{"formula": "NaLiTi2S4", "sg": "P2/m, #10", "case": "1:1 superlattice", "xc": "LDA", "remark": "doubtful: it includes the strain energy of another functional's geometry", "formation energy per atom [eV atom⁻¹]": -1.5}